At the HSE03 level, Ca3PdIn3Sn2 [P-62m] shows a density of electronic states g(E) within roughly 0.2 eV on either side of the Fermi level of 0.245 states/eV per atom.
At the rVV10 level, TiSnSe₂Te₂ [P2/m] shows a B0 of 35 GPa.